Calculated properties

crystal & space group & system & method & remark & result \\
\hline
Co-substituted polar orthorhombic Hf0.5Zr0.5O2 with Co on 6.25% of cation sites and 3.12% of the O sites vacant to compensate it & - & unstressed, a single quasi-random Hf15Zr15Co2O62 supercell, uniform P reversal in which polar and spacer layers trade places & r²SCAN+rVV10 & - & volume per cation site (TS) 33.46 Å³; computed bandgap (at the transition state) 1.8 eV \\
SiO2/Si(110) stack & - & Si dangling bond (backed by three O) (charge 0; spin moment 1 μB; 4.3 Å into the amorphous SiO2 from the interface; nearest its centre are Si at 0.0 Å, O at 1.6 Å and O at 1.6 Å) in a stack & PBEsol on HSE06 geometries & atoms' shifts narrowly missed their lab check; one small model of the interface & defect-induced initial-state O 1s core-level shift for one atom 4.2 Å from the defect center 0.00 eV \\
a-SiO2 with a surface OH coverage of 4.1 per nm² & - & inhibitor layer of 1,2-ethanedithiol (bound by ethanedithiol → C2H5S2* + H*, opening a bond of the surface), slab cell with a surface area of 1.45 nm² & HSE06-D3(BJ)//r²SCAN+rVV10 & r2SCAN+rVV10 missed its lab check on layers' densities and losses; one patch of a glass that a learned potential made; sensitive to the site; the slab has a lower form; this layer may not form & stepwise reaction energy per added molecule for a coverage increase from 0 to 0.7 molecules/nm² -1.42 eV; stepwise reaction energy per added molecule for a coverage increase from 0.7 to 1.4 molecules/nm² -0.12 eV; stepwise reaction energy per added molecule for a coverage increase from 1.4 to 2.1 molecules/nm² -0.44 eV; stepwise reaction energy per added molecule for a coverage increase from 2.1 to 2.8 molecules/nm² -0.34 eV; stepwise reaction energy per added molecule for a coverage increase from 2.8 to 3.4 molecules/nm² -0.49 eV; stepwise reaction energy per added molecule for a coverage increase from 3.4 to 4.1 molecules/nm² 0.03 eV \\
Ti(NH2)Br3* → Ti(NH)Br3* + H* on N/Ti-terminated TiN(100) & - & - & optB88-vdW//rev-vdW-DF2 & the same calculation in rev-vdW-DF2 missed its lab check & activation energy from the adsorbed reactant 1.40 eV \\
Ga-substituted polar orthorhombic ZrO2 with Ga on 6.25% of cation sites and 1.56% of the O sites vacant to compensate it & - & single-domain (001) epitaxial film at -2% in-plane biaxial strain, single Zr30Ga2O63 SQS, 1 ∥ long axis, 3 ∥ polarization defined relative to the fluorite phase & r²SCAN+rVV10 & functionals disagree widely & electronic (clamped-ion) part of the piezoelectric coefficient e33 0.63 C m⁻²; ion-relaxation contribution to e33 -1.13 C m⁻² \\
InAs (F-43m) with S on 3.7% of the As sites (6.6×10²⁰ cm⁻³) & - & periodic array of neutral dopants, at the undoped r2SCAN+rVV10 lattice, no spin-orbit coupling & r²SCAN & the same calculation in HSE06 missed its lab check & computed change in Eg with doping (host-like valence edge to host-like conduction edge) -0.051 eV \\
substrate-free Hf0.5Zr0.5O2 film with a thickness of 8 cation layers, cut parallel to the (011) plane of the polar Pca21 crystal & - & polar axis c, Hf and Zr in alternate planes, at +3% biaxial strain, bare, faces named by its polarization as cut & HSE06 on r²SCAN+rVV10 geometries & not checked against measurements; the film left that phase as it relaxed, and what it became depends on the search & (E_slab − N·E_bulk)/(2A), with E_bulk at the same strain as the slab 1.247 J/m²; relative energy (unstrained monoclinic P21/c bulk taken as zero) 515.0 meV per cation; E_vac(P+ face) − E_vac(P− face) -0.01 eV \\
the reaction AlCl3* → AlCl2* + Cl* on Cu(111) & - & - & harmonic transition-state theory on RPBE//rev-vdW-DF2 & - & log10 of the forward rate coefficient in s⁻¹ at 200 °C 10.5; log10 of the forward rate coefficient in s⁻¹ at 300 °C 10.8; log10 of the forward rate coefficient in s⁻¹ at 400 °C 11.1; lg(k_rev/s⁻¹) at 300 °C, site-normalised, unit coverages 12.0; log10 of the reactive sticking coefficient at 300 °C -3.2 \\
fragmentation of cyclo[CH(SiH)CHCHCHCH] into Cp and SiH (all species adsorbed) on the (210) plane of TiSi (Si termination, axes ordered b < c < a) & - & - & RPBE//rev-vdW-DF2 & - & activation energy from the adsorbed reactant 0.70 eV \\
a-HfO2 with a surface OH coverage of 6.7 per nm² & - & reaction O-H* + Hf(OtBu)4 → O-Hf(OtBu)3* + tBuOH (Hf(OtBu)4 = tetrakis(tert-butoxo)hafnium) at a full inhibitor layer of butylphosphonic acid (bound by BuPO3H2 + OH* → PC4H10O3* + H2O; 3.3 per nm²), less one molecule per cell,, at a gas pressure of 10 Pa, in a 1.19 nm² simulation cell & transition-state theory on HSE06-D3(BJ)//r²SCAN+rVV10 & not checked against measurements; a surface atom is drawn up, over an unknown barrier; one patch of a glass that a learned potential made; the separated products may be too high; with estimated vibrations & Arrhenius activation energy of the gaseous product's desorption step, 250 °C 0.83 eV; log10[k_des(product) (s⁻¹)] at 250 °C 11.1 \\
ZrN & Fm-3m & interstitial Cu & r²SCAN & not checked against measurements; it pushes an atom of N off its site & solution energy of Cu relative to bulk Cu 7.12 eV \\
CH2C(CH2)NCHC on Si-terminated NiSi2(111) & - & - & rev-vdW-DF2 & - & shortest C–Si bond length between adsorbate and surface 1.80 Å; shortest C–Ni bond length between adsorbate and surface 1.99 Å; shortest N–Si bond length between adsorbate and surface 1.96 Å; max. C-C bond length (adsorbate) 1.47 Å; longest intra-adsorbate C-N bond length 1.45 Å \\